Task: estimate the DD-r²SCAN result for substitutional Y on the Al site next to an O interstitial in sapphire (alumina) (most stable geometry for each charge state) (remark: not checked against measurements).
Answer: (+/0) level relative to the valence band maximum 2.15 eV, pressure derivative of the (+1/0) level position above the valence-band maximum 7 meV/GPa and linear pressure coefficient of E$_{CBM}$ − ε(+1/0) 44 meV/GPa

Task: estimate the DD-RSH-CAM result for Mn on Li's site in ferroelectric LiNbO3 (space group R3c) (remark: less sure for a partly filled d or f shell; a less sure level; this method missed its lab check).
Answer: (+/0) level relative to the valence band maximum 5.30 eV and (+/0) level's depth below the conduction band minimum 0.89 eV

Q: What does DD-PBE0 on r²SCAN geometries give for an extra Ir atom in amorphous WO3 (mean over cells' lowest sites) (remark: not checked against measurements; a learned potential made the glass; charge or spin leaves the guest in some cells)?
A: The (3+/2+) level relative to the valence band maximum is 3.36 eV.

Q: What does DFT-HSE06 give for substitutional Li on the Mg site next to substitutional Na on the Mg site in magnesium oxide (MgO) (most stable geometry for each charge state) (remark: not checked against measurements)?
A: The (0/-) level relative to the valence band maximum is 0.60 eV, the pressure derivative of the (0/-1) level position above the valence-band maximum is -1 meV/GPa and the linear pressure coefficient of E$_{CBM}$ − ε(0/-1) is 65 meV/GPa.

Task: estimate the DFT-r2SCAN result for substitutional Fe on the Al site in aluminum nitride (AlN) (spin state with total moment 4 μB for defect charge +1 and 5 μB for defect charge 0) (remark: this method missed its lab check).
Answer: (+/0) level relative to the valence band maximum 0.35 eV and (+/0) level's depth below the conduction band minimum 4.55 eV

Q: What does DFT-HSE06 give for substitutional Nb on the Al site in ordered Ga$_{0.25}$Al$_{0.75}$P (space group P$\bar{4}$3m) (alloy with an ordered atomic arrangement) (remark: less sure for a partly filled d or f shell; a charge may not be stable)?
A: The (2+/+) level relative to the valence band maximum is 0.26 eV and the (2+/+) level's depth below the conduction band minimum is 2.05 eV.

Task: estimate the r²SCAN with HSE06 band edges result for substitutional vanadium on the In site in ordered In$_{0.25}$Al$_{0.75}$As (space group P$\bar{4}$3m) (alloy with an ordered atomic arrangement) (remark: not converged with the cell's size; less sure for a partly filled d or f shell; a charge may not be stable; this method missed its lab check).
Answer: (+/0) level relative to the valence band maximum 0.02 eV and (+/0) level's depth below the conduction band minimum 2.13 eV

Task: estimate the G0W0 from r²SCAN + r²SCAN relaxation energies result for substitutional Ce on the Si site in alpha-silicon nitride (6c site, 4-fold coordinated by nitrogen, average site–N distance 1.74 Å) (remark: less sure for a partly filled d or f shell; the carriers may be the host's own; a charge may not be stable; the host's gap may be too narrow; a doubtful quasiparticle; not converged with the cell's size; not checked against measurements).
Answer: (2+/+) level relative to the valence band maximum 0.74 eV

Q: What does HISS give for substitutional N on the O site next to a vacancy on the Zn sublattice in zinc oxide (ZnO) (spin state with total moment 2 μB for defect charge -1 and 1 μB for defect charge -2) (remark: one charge is never the lowest (negative U); this method missed its lab check)?
A: The (-/2-) level relative to the valence band maximum is 1.96 eV and the (-/2-) level's depth below the conduction band minimum is 1.50 eV.

Q: What does r²SCAN with HSE06 band edges give for Re on Ga's site in luzonite Ga3AlAs4 (space group P-43m) (an ordered alloy) (remark: spin-orbit coupling matters here, and is left out; less sure for a partly filled d or f shell)?
A: The (+/0) level relative to the valence band maximum is 0.47 eV and the (+/0) level's depth below the conduction band minimum is 1.20 eV.

Task: estimate the r²SCAN with HSE06 band edges result for substitutional Pd on the Mg site in ordered Mg$_{0.5}$Zn$_{0.5}$O (space group Pmc2$_1$) (alloy with an ordered atomic arrangement) (remark: less sure for a partly filled d or f shell; the host's gap may be too narrow).
Answer: (2+/+) level relative to the valence band maximum 0.61 eV, (2+/+) level's depth below the conduction band minimum 3.25 eV, (+/0) level relative to the valence band maximum 1.86 eV, (+/0) level's depth below the conduction band minimum 2.01 eV, (0/-) level relative to the valence band maximum 3.20 eV and (0/-) level's depth below the conduction band minimum 0.67 eV

Task: estimate the DFT-r2SCAN result for a substitutional Al dopant next to a substitutional Pt dopant in silicon (Si) (spin state with total moment 0 μB for defect charge +1 and 1 μB for defect charge 0) (remark: this method missed its lab check).
Answer: (+/0) level relative to the valence band maximum 0.20 eV and (+/0) level's depth below the conduction band minimum 0.57 eV

Task: estimate the DD-r²SCAN result for substitutional C on the O site next to substitutional Ta on the Hf site in ordered Hf$_{0.5}$Zr$_{0.5}$O$_2$ (space group Pc) (ordered alloy, ground-state structure in each charge state) (remark: its two charges lie on unlike sites or axes; not checked against measurements).
Answer: (-/3-) level relative to the valence band maximum 5.66 eV, pressure derivative of the (-1/-3) level position above the valence-band maximum 22 meV/GPa and linear pressure coefficient of E$_{CBM}$ − ε(-1/-3) -9 meV/GPa

Task: estimate the DFT-r2SCAN result for substitutional Ni on the Ga site in gallium phosphide (GaP) (spin state with total moment 3 μB for defect charge 0 and 2 μB for defect charge -1) (remark: this method missed its lab check).
Answer: (0/-) level relative to the valence band maximum 0.45 eV and (0/-) level's depth below the conduction band minimum 1.40 eV
Experiment gives GaP (F-43m) a defect level above the valence band of 0.5 eV (for Ni, single acceptor (0/-)) and a defect level below the conduction band of 0.82 eV (for Ni, acceptor, one of two levels).

Q: What does DFT-r2SCAN give for substitutional La on the Hf site next to the H interstitial in ferroelectric orthorhombic hafnium oxide (most stable geometry for each charge state) (remark: not checked against measurements)?
A: The (0/2-) level relative to the valence band maximum is 3.08 eV, the pressure derivative of the (0/-2) level position above the valence-band maximum is 5 meV/GPa and the linear pressure coefficient of E$_{CBM}$ − ε(0/-2) is 6 meV/GPa.

Q: What does DD-PBE0 on r²SCAN geometries give for Ru dissolved interstitially in a-SiCN:H with 21% H (ensemble mean over amorphous models, lowest-energy site in each) (remark: not checked against measurements; the glass is a bond-switching model; charge or spin leaves the guest in some cells; the guest binds to a flaw of the glass in some cells; this method may prefer other sites; inside a band)?
A: The (3+/2+) level relative to the valence band maximum is -0.48 eV.

Task: estimate the r²SCAN+rVV10 with HSE06 band edges result for substitutional Ta on the Ge site in ordered GeSe$_{0.75}$S$_{0.25}$ (space group P$\bar{1}$) (chemically ordered alloy, 2i lattice site, coordination shell of 1 S and 2 Se with mean radius 2.53 Å) (remark: spin-orbit coupling matters here, and is left out; less sure for a partly filled d or f shell; a charge may not be stable).
Answer: (3+/2+) level relative to the valence band maximum 0.08 eV, (3+/2+) level's depth below the conduction band minimum 1.38 eV, (-/2-) level relative to the valence band maximum 1.27 eV and (-/2-) level's depth below the conduction band minimum 0.19 eV

Task: estimate the r²SCAN+rVV10 on r²SCAN geometries result for Co_i in amorphous Si$_4$O$_5$N$_2$ (ensemble mean over amorphous models, lowest-energy site in each) (remark: not checked against measurements; a learned potential made the glass; charge or spin leaves the guest in some cells).
Answer: (+/0) level relative to the valence band maximum 2.20 eV and (0/-) level relative to the valence band maximum 3.29 eV

Task: estimate the r²SCAN+rVV10 with HSE06 band edges result for substitutional Nb on the Al site in ordered Ga$_{0.5}$Al$_{0.5}$Sb (space group P$\bar{4}$m2) (alloy with an ordered atomic arrangement) (remark: spin-orbit coupling matters here, and is left out; less sure for a partly filled d or f shell; a charge may not be stable).
Answer: (+/0) level relative to the valence band maximum 0.10 eV and (+/0) level's depth below the conduction band minimum 0.99 eV

Q: What does r²SCAN+rVV10 with HSE06 band edges give for substitutional Ir on the Mo site in 2H-molybdenum ditelluride (remark: spin-orbit coupling matters here, and is left out; less sure for a partly filled d or f shell)?
A: The (+/0) level relative to the valence band maximum is 0.57 eV, the (+/0) level's depth below the conduction band minimum is 0.62 eV, the (0/-) level relative to the valence band maximum is 1.01 eV and the (0/-) level's depth below the conduction band minimum is 0.18 eV.

Q: What does DD-RSH-CAM give for substitutional Cl on the Se site in orthorhombic antimony selenide (space group Pnma) (4c site, 3-fold coordinated by antimony, average site–Sb distance 2.76 Å) (remark: a lower state may be missing; this method missed its lab check)?
A: The (+/-) level relative to the valence band maximum is 1.21 eV and the (+/-) level's depth below the conduction band minimum is 0.16 eV.

Q: What does DFT-HSE06 give for substitutional B on the Ga site next to substitutional Mn on the Ga site in gallium nitride (GaN) (most stable geometry for each charge state) (remark: not checked against measurements)?
A: The (0/-) level relative to the valence band maximum is 1.69 eV, the pressure derivative of the (0/-1) level position above the valence-band maximum is 20 meV/GPa and the linear pressure coefficient of E$_{CBM}$ − ε(0/-1) is 18 meV/GPa.

Task: estimate the G0W0 from r²SCAN + r²SCAN+rVV10 relaxation energies result for the Ni interstitial in orthorhombic antimony trisulfide (remark: a lower state may be missing; less sure for a partly filled d or f shell; not converged with the cell's size; not checked against measurements).
Answer: (+/0) level relative to the valence band maximum 1.05 eV

Q: What does DFT-HSE06 give for K on As's site in As2Se3 (space group C2/m) (on the 4i site with 3 Se neighbours at a mean 2.47 Å) (remark: this method missed its lab check)?
A: The (0/2-) level relative to the valence band maximum is 0.28 eV and the (0/2-) level's depth below the conduction band minimum is 0.74 eV.

Q: What does DD-RSH-CAM give for substitutional Sc on the Mg site in ordered Mg$_{0.25}$Zn$_{0.75}$Se (space group P$\bar{4}$3m) (alloy with an ordered atomic arrangement) (remark: less sure for a partly filled d or f shell; this method missed its lab check)?
A: The (+/0) level relative to the valence band maximum is 3.13 eV and the (+/0) level's depth below the conduction band minimum is 0.24 eV.

Task: estimate the r²SCAN+rVV10 result for a vacancy of Pt beside an adatom of H in free-standing monolayer 1T-PtSe2 (remark: depends on the cell's size; the same atoms are lower as another defect; such values missed their lab check).
Answer: (0/-) level relative to the valence band maximum 1.29 eV, (0/-) level's depth below the conduction band minimum 0.28 eV and (0/-1) charge transition level relative to the vacuum level -4.66 eV

Task: estimate the DD-RSH-CAM result for interstitial Pt in MgZn7Se8 (space group F-43m) (an ordered alloy) (remark: a lower state may be missing; spin-orbit coupling matters here, and is left out; less sure for a partly filled d or f shell; this method missed its lab check).
Answer: (2+/+) level relative to the valence band maximum 0.60 eV, (2+/+) level's depth below the conduction band minimum 2.60 eV, (+/0) level relative to the valence band maximum 0.96 eV and (+/0) level's depth below the conduction band minimum 2.25 eV

Q: What does PBEsol on r²SCAN geometries give for an extra manganese atom in CH$_2$-bridged organosilicate glass (SiCOH) with a CH$_2$ bridge fraction of 0.25 (ensemble mean over amorphous models, lowest-energy site in each) (remark: not checked against measurements; the glass is a bond-switching model)?
A: The (2+/0) level relative to the valence band maximum is 1.93 eV.

Q: What does DFT-HSE06 give for interstitial O in amorphous In-Zn oxide (In:Zn = 1:1) (at a site where it rests at charge 0 as a peroxide ion, with O bonded to Zn at 1.96 Å, Zn at 2.09 Å, and O bonded to Zn at 2.06 Å, In at 2.13 Å) (remark: a learned potential made the glass; not checked against measurements, and a related check on crystals missed; one site in one model)?
A: The (0/2-) level relative to the valence band maximum is 1.38 eV.

Q: What does DFT-HSE06 give for interstitial Fe in ferroelectric LiTaO3 (space group R3c) (remark: a lower state may be missing; less sure for a partly filled d or f shell; the host's gap is unsure; the guest may have taken a host atom's site; this method missed its lab check)?
A: The (5+/3+) level relative to the valence band maximum is 0.80 eV, the (5+/3+) level's depth below the conduction band minimum is 4.63 eV, the (3+/2+) level relative to the valence band maximum is 3.07 eV, the (3+/2+) level's depth below the conduction band minimum is 2.36 eV, the (2+/+) level relative to the valence band maximum is 4.97 eV and the (2+/+) level's depth below the conduction band minimum is 0.46 eV.

Q: What does r²SCAN with HSE06 band edges + a hydrogenic model with r²SCAN's band mass give for Ge on As's site in Ga7AlAs8 (space group F-43m) (an ordered alloy, on the 16e site with 4 Ga neighbours at a mean 2.46 Å) (remark: spin-orbit coupling matters here, and is left out; this method missed its lab check)?
A: The (0/-) level relative to the valence band maximum is 0.04 eV and the (0/-) level's depth below the conduction band minimum is 1.45 eV.

Q: What does r²SCAN+rVV10 with HSE06 band edges + a hydrogenic model with r²SCAN's band mass give for substitutional Zn on the Sb site in BiSbTe$_3$ (space group P2/m) (alloy with an ordered atomic arrangement) (remark: an unsure finite-size correction; spin-orbit coupling matters here, and is left out; this method missed its lab check)?
A: The (0/-) level relative to the valence band maximum is 0.00 eV and the (0/-) level's depth below the conduction band minimum is 0.60 eV.